First-principles data

DFT (PBEsol) run on rhombohedral BaBiO3 (R-3), Re substituting for Bi (site 1 of 2), 1 in 6 finished: density of states within about 0.4 eV of the Fermi level = 0.019 states/eV per atom